- aqueous reaction Si(CH3)3(OSi(OH)3) + H3PO4 → Si(OH)(CH3)3 + Si(OH)3(OP(O)(OH)2), non-ionized species at 1 mol·L⁻¹ in pure water, solvent not modeled explicitly: ωB97M-V/C-PCM//B3LYP-D4 (remark: checked against only a few measurements) reaction free energy at 25 °C 11.4 kJ/mol
- reaction Rh(EtCp)(chd)* → Rh(cyclo[CH2CHCHCHCHCH])(EtCp)* + H* on Rh(100), chd: 1,3-cyclohexadiene: harmonic transition-state theory on RPBE//rev-vdW-DF2 (remark: an adsorbate's ring lies on the surface, and has nearly left its metal; a lower path, on which other bonds change too, may exist) lg(k_rev/s⁻¹) at 300 °C, site-normalised, unit coverages -12.0
- m-HfO2, (C_O + W_Hf) complex, lowest-energy structure taken separately for each charge: r²SCAN (remark: its two charges lie on unlike sites or axes; not checked against measurements) (0/-) charge transition level above the VBM 3.53 eV, ∂(ε(0/-1) − E_VBM)/∂P 28 meV/GPa, rate of change with pressure of E_C − E_T for the (0/-1) level -22 meV/GPa
- H interstitial in amorphous InGaZnO4: r²SCAN (remark: a learned potential made the glass; the activation energy is too high, to judge by measurements) standard deviation across samples of the long-range diffusion barrier starting from the lowest-energy site, charge +1 0.13 eV
- C_i at the Σ3 (111)[1-10] STGB in CsCl-type RuAl, one impurity atom per 0.62 nm²: PBEsol (remark: not checked against measurements; the fracture surfaces are metastable) ΔW_sep per solute atom (Rice-Wang), solute at the most stable site of either fracture surface, negative for embrittlement -1.91 eV
- Co monomer on Mo(110) with a quarter of the first-layer atoms replaced by Ti: RPBE (remark: not checked against measurements; functionals disagree on its spin; the added element's arrangement is assumed) E_a for hopping along the fast-diffusion direction 0.633 eV
- bare GaAs(110), etch step *AsH + HF(g) → F (on 1 Ga) + *AsH-H (HF splitting its H-F bond; once the site has reacted with 1 HF), 1.35 nm² cell: r2SCAN+rVV10 As-H distance at the transition state (a bond that the reaction forms) 1.70 Å, scissile F–H bond length in the transition structure 1.31 Å, lower bound on the imaginary frequency of the transition state 621 cm⁻¹
- 4H-SiC (P63mc), As on Si's site next to B on C's site, 4H polytype, charge +1, spin 1/2, on the quasi-cubic site of C and the quasi-cubic site of Si, about C1 symmetry, nucleus: C with 4 Si at 1.89 to 1.91 Å, 3.07 Å from the atom with the most spin, mean of 2 alike: PBEsol on HSE06 geometries (remark: probably depends on the cell's size) isotropic ¹³C hyperfine coupling constant 7.67 MHz, dipolar ¹³C hyperfine coupling constant T (A∥ = a_iso + 2T) 8.37 MHz, atomic spin population (Voronoi partitioning) 0.078 electrons
- O vacancy near the interface of amorphous Al2O3 on bixbyite In2O3(001), interface 2, depth 4.1 Å into a-Al2O3, 3 aluminum neighbors: HSE06 (remark: one site in one model; shallow levels aren't counted; a nearby site is lower; a lower state of another sort isn't counted; a lower structure may be missing) stable defect charge q over the entire band gap of bixbyite-type In2O3 2 e
- Sb2Te3, Sb PKA, tetradymite structure, recoil atom with 6 Te bonds, 140-atom supercell at 0 K, r2SCAN+rVV10 equilibrium lattice, kicked along [-0.07 1 -0.93 -0.04], 44° off the nearest bond, line of flight 2.0 Å from the Sb atom 3.8 Å ahead, one trajectory, recoil energy 9.95 eV: r2SCAN molecular dynamics potential energy relative to the perfect crystal at 863.26 fs 5.57 eV
- gas-phase dissociation Zr(NH2)2(NMe2)2⁺ → Zr(NH2)2(NMe2) + NMe2⁺ (rearranged): ωB97M-V//ωB97X-D3(BJ) (remark: not checked against measurements) dissociation energy at 0 K 2.52 eV
- Au adatom on free-standing monolayer TiS3: HSE06 (remark: such sites, shapes and spins missed their lab check) vertical distance of Au above the outermost atomic plane, charge 0 0.69 Å, Bader partial charge on the Au atom, cell charge 0 0.11 e